At the r2SCAN+rVV10 shifted to the HSE06 gap level, F2 I2 Tc1 in #71 shows a refractive index at 589 nm (along a) of 3.32, a refractive index at 589 nm (along b) of 2.17 and a refractive index at 589 nm (along c) of 2.78.
At the r2SCAN+rVV10 level, C18H28N2Si2 in #2 shows a field gradient Vzz (N) of -9.87 ×10²¹ V/m², a field gradient's asymmetry (N) of 0.30, a quadrupole coupling size (N) of 4.88 MHz, a highest NQR line (N) of 4.02 MHz, a field gradient Vzz (Si) of 0.85 ×10²¹ V/m² and a field gradient's asymmetry (Si) of 0.50.
According to DFT-r2SCAN, Cs1 O4 Sr1 V1 in #11 has an electron mass (along b) of 3.7 m_e, an electron mass (at 3° from [10−1]) of 4.0 m_e and an electron mass (at 13° from [101]) of 6.0 m_e.
According to r2SCAN+rVV10, LaMgAuTe3 in P21/m has a hole mass (along b) of 0.13 m_e, a hole mass (at 3° from a) of 0.91 m_e and a hole mass (at 3° from the normal to the ab plane) of 2.3 m_e.
At the DFT-r2SCAN level, C3 La3 Mo1 in #63 shows a shear modulus of 42.7 GPa, a Young's modulus of 111 GPa, a Poisson ratio of 0.30, a density of 6.48 g/cm³, a hydrostatic bulk modulus of 90.9 GPa and a universal anisotropy index of 0.25.
According to r2SCAN+rVV10, Cs2 Se3 Ti1 in #63 has a mean electron effective mass of 0.99 m_e.
At the r2SCAN+rVV10 shifted to the HSE06 gap level, Ag1 P1 Se3 in #12 shows a theoretical onset above band gap of 0.22 eV, an onset of direct absorption at 10 per μm of 1.87 eV, a direct absorption at 589 nm of 19 per μm and an efficiency of an ideal solar cell 0.5 μm thick by direct absorption of 23.9 %.
According to DFT-r2SCAN, C1 Si3 Ti5 in #193 has an elastic constant (C11) of 337 GPa, an elastic constant (C12) of 83.0 GPa, an elastic constant (C13) of 89.3 GPa, an elastic constant (C33) of 259 GPa and an elastic constant (C44) of 124 GPa.